Calculated properties

With r2SCAN+rVV10, we obtain for VH2 (110) (Fm-3m) on ZnGeAs2 (101) (I-42d) a minimum interfacial distance of 1.97 Å and a potential step due to the interface dipole of -0.892 eV.
With r2SCAN+rVV10, we obtain for P63/mmc MoS2(0001) on F-43m GaAs(110) a work of separation (WoS) of 0.259 J/m2, a minimum interfacial distance of 3.42 Å and a potential step due to the interface dipole of 0.150 eV.
With r2SCAN+rVV10 with HSE06 band edges, we obtain for the SrO (100) (Fm-3m)/LaN (100) (Fm-3m) interface a ΔEv (film relative to the substrate) of -2.49 eV and a ΔEc (film relative to the substrate) of 1.64 eV.
With HSE06 with r2SCAN's spin-orbit shift, we obtain for the HfNI/BiClTe vdW heterojunction a computed energy gap of the bottom layer of 1.54 eV and a computed energy gap of the top layer of 1.37 eV.
Calculations on P4/mmm BaNb4O6(001) on Im-3m W(100) with r2SCAN+rVV10 yield a work of separation (WoS) of 2.71 J/m2, a minimum interfacial distance of 2.09 Å and a work function difference (film minus the substrate) of -1.11 eV.
Calculations on Pnma NiSi(111) on C2/c Li3TaO4(001) with r2SCAN+rVV10 yield a minimum interfacial distance of 1.73 Å and a potential step due to the interface dipole of 0.731 eV.
With r2SCAN+rVV10 with HSE06 band edges, we obtain for AgMg(110) on ZrO2(101) (tetragonal zirconia structure) an Ec − EF at the interface of 1.10 eV.
Calculations on the AgNbO3/PbGe0.25Hf0.75O3 heterojunction, strained to AgNbO3 (001) with a dielectric-dependent hybrid with spin–orbit coupling (remark: this method failed a lab check: barrier for electrons) yield a ΔEc (second layer relative to the first layer) of 0.910 eV.